With DFT-HSE06, we obtain for PbCaBa(001) surface [P4/nmm] (8.4 Å thick film) an E<sub>vac</sub> − E<sub>VBM</sub> of 2.22 eV. Calculations on ordered Zr<sub>0.75</sub>Ti<sub>0.25</sub>O<sub>2</sub> [Cmmm] with SG4 yield a theoretical band gap of 2.62 eV. Calculations on In<sub>5</sub>HfLu<sub>2</sub> [Cmmm] with HSE12+SOC yield a density of states within about 0.4 eV of the Fermi energy of 0.478 states/eV per atom and an energy relative to the composition-weighted average of Lu<sub>3</sub>In<sub>5</sub> and Hf<sub>3</sub>In<sub>5</sub> in their Cmmm forms of 27.08 meV/atom. With DFT-PBEsol, we obtain for a gadolinium atom occupying a niobium lattice site (GdNb) in L10 IrNb (sublattice concentration 1/16) a lattice parameter a of 2.862 Å, a unit cell dimension c of 3.853 Å, an avg. dopant–NN distance (12 neighbors) of 2.907 Å and a volumetric strain based on volume per atom of 1.481 %. Calculations on ordered Rb<sub>0.5</sub>K<sub>2.5</sub>As(11-20) surface [P3m1] (8.7 Å thick film) with DFT-r2SCAN yield a mean nearest-neighbour (NN) spacing of 3.354 Å, a film thickness t from the outermost nuclear positions of 8.600 Å and a minimum interatomic distance of 3.225 Å. With DFT-PBEsol, we obtain for Ti2Pt2In [P4/mbm] a density of states within about 0.2 eV of the Fermi energy of 0.748 states/eV per atom. Calculations on CuRhMg<sub>5</sub> [C2/m] with PET-OMAD-S (machine-learned potential) yield an atomic volume of 18.7 Å^3/atom. With DFT-PBEsol, we obtain for a (110)-oriented film of ordered W<sub>0.5</sub>Mo<sub>0.5</sub>Ge<sub>2</sub> (roughly 9 Å in thickness, outermost Mo sites occupied by Ta) a work function of 4.30 eV. With M08-HX, we obtain for ordered AgBTe<sub>0.5</sub>Se<sub>1.5</sub> [P1] a theoretical band gap of 4.23 eV. Calculations on Cr6GaGe [Pm-3] with DFT-HSE06 yield a density of states within about 0.4 eV of the Fermi energy of 0.554 states/eV per atom. Calculations on Cu<sub>3</sub>Hg<sub>2</sub>Ag<sub>2</sub>Pt [Pmmm] with r2SCAN+SOC (remark: doubtful: it includes the strain energy of another functional's geometry) yield a formation energy from the elements of 0.05 eV atom⁻¹. With HSE06+D3(BJ), we obtain for a phosphorus atom occupying a sulfur lattice site (PS) (1-fold site) in Bi<sub>2</sub>OS<sub>2</sub> [P4/nmm] (5% P substitution) a theoretical energy gap between occupied and unoccupied states of 0.573 eV, a total magnetization of the cell of 1 Bohr magnetons and a maximum spin magnetic moment on a single atom of 0.488 Bohr magnetons. Calculations on a neutral missing potassium atom (VK) in TlKSe<sub>2</sub> [I4/mcm] (32 atoms per supercell) with DFT-HSE06 yield a theoretical largest spacing between adjacent energy levels near the Fermi level of 1.896 eV and a theoretical energy gap between occupied and unoccupied states of 0.000 eV. With r2SCAN+D3(BJ), we obtain for an antimony atom occupying a tin lattice site (SbSn) (site 1 of 2) in SnZrS<sub>3</sub>Se [P3m1] (sublattice concentration 1/6) (remark: doubtful) a total magnetization of the cell of 0.126 Bohr magnetons and a maximum spin magnetic moment on a single atom of 0.021 Bohr magnetons. With DFT-r2SCAN, we obtain for Au substituting for Ag (site 1 of 4) in Ag4Cu3Al [R3m] (1 in 16) a ΔE<sub>sub</sub> of -0.31 eV. With HSE06+D3(BJ), we obtain for Ta<sub>7</sub>YSe<sub>4</sub> [Imm2] (dopants on mutually distant sites) a density of states within about 0.4 eV of the Fermi energy of 0.323 states/eV per atom. With r2SCAN+rVV10, we obtain for Cl substituting for S (site 3 of 7) in TaW3S7Te [P1] (1 in 14) (remark: doubtful: it includes the strain energy of another functional's geometry) a ΔE<sub>sub</sub> of -0.25 eV. With DFT-HSE06, we obtain for GaNi<sub>2</sub>ZrHfSb [Fdd2] a theoretical band gap of 0.66 eV. With r2SCAN+D3(BJ), we obtain for ZnPbRb<sub>2</sub>F<sub>6</sub> [Fm-3m] a theoretical largest spacing between adjacent energy levels near the Fermi level of 4.459 eV and a theoretical energy gap between occupied and unoccupied states of 4.459 eV. Calculations on hafnium ditelluride [C2/m] with r2SCAN+D3(BJ) yield an atomic volume of 31.0 Å^3/atom. Calculations on a neutral gallium-on-aluminum antisite (GaAl) in Al<sub>2</sub>GaY<sub>8</sub> [P-1] (33 atoms per supercell) with mBEEF yield a density of states within about 0.4 eV of the Fermi energy of 0.962 states/eV per atom. Calculations on Bi<sub>2</sub>Co<sub>2</sub>TaSc(100) surface [Pmn2<sub>1</sub>] (6.4 Å thick film) with HISS+SOC yield an EA of 3.72 eV. With r2SCAN+rVV10, we obtain for SnMoSe4 [Cm] a density of states within about 0.2 eV of the Fermi energy of 0.412 states/eV per atom. Calculations on delafossite PdRhO<sub>2</sub>(10-10) surface (3.5 Å thick film) with MS-PBEl (remark: doubtful: it includes the strain energy of another functional's geometry) yield a surface energy σ of 1.23 J/m2. Calculations on a 2D sheet of silver(II) hexafluoroantimonate [P-1] (number of layers: 1) with rVV10 yield an energy of cleavage of 0.25 J/m2. With vdW-DF-cx, we obtain for SnNiRhLaAs(100) surface [P4/nmm] (6.4 Å thick film) (remark: doubtful: the cell's symmetry or starting geometry may have kept it from a lower structure) a work function of 3.64 eV. Calculations on GaRu<sub>4</sub>Ti<sub>5</sub> [P4/mmm] with r2SCAN+SOC yield an atomic volume of 14.6 Å^3/atom. With DFT-r2SCAN, we obtain for a neutral missing sulfur atom (VS) (site 5 of 8) in ordered Mg<sub>0.125</sub>Cd<sub>0.5</sub>Zn<sub>0.375</sub>S [Cm] (32-atom supercell, elemental reference states) an E<sub>f</sub> of 3.50 eV. With DFT-HSE06, we obtain for Zn<sub>3</sub>TiZr<sub>2</sub>(101) surface [P4/mmm] (12.2 Å thick film) (remark: doubtful: it includes the strain energy of another functional's geometry) a surface energy σ of 2.03 J/m2. With DFT-r2SCAN, we obtain for Cu<sub>7</sub>Co [P2<sub>1</sub>/m] (remark: doubtful) a lowest zone-center optical phonon frequency (negative if imaginary) of 42.98 cm-1. Calculations on the (100) surface of Ba2Cu2Cd2S5 [C2/m] (6.6 Å film) with MACE-MPA-0 (machine-learned potential) yield a surface energy σ of 0.46 J/m2. Calculations on IGZO [R3m] with HSEsol yield a theoretical largest spacing between adjacent energy levels near the Fermi level of 2.851 eV and a theoretical energy gap between occupied and unoccupied states of 2.851 eV. In the lab, InGaZnO4 (phase not stated) shows a band gap of 3.4 eV.